Simulation summary

We ran DFT (r2SCAN) on tetragonal Sc2Mo (space group P4/nmm) and found that its CIE L* is 76, its color coordinate a* is -1, its b* (CIELAB color) is 2 and its C* (CIELAB color) is 2.